Simulation summary

Ru(dmbd)(CO)3 adsorbed on Ru(0001) precovered with 3.8 CO per nm² (1.59 nm² cell, dmbd: 2,3-dimethylbutadiene) was studied in rev-vdW-DF2 (remark: a ligand is bound by another atom than usual; an adsorbed state may be short-lived), where its Bader charge on the adsorbate (net) equals -0.99 e, its adsorption-induced work function change equals -0.49 eV and its highest harmonic vibrational frequency of the adsorbate equals 3118 cm^-1.